DFT results

With r2SCAN+rVV10, we obtain for the (110) facet of Li4Ba2SrBi4 intermetallic (Immm, #71) a surface formation energy of 0.7 J/m².
Calculations on LiRhSiO4 (Pnma, #62) with DFT-r2SCAN yield a ΔH_f of -2.1 eV per atom.